{"compound": "MoO* on Mo(111)", "method": "rev-vdW-DF2", "nearest-neighbour distance from adsorbate Mo to surface Mo [Å]": 2.49, "shortest adsorbate-to-substrate O–Mo bond distance [Å]": 1.93, "adsorbate Mo–O bond length [Å]": 1.94}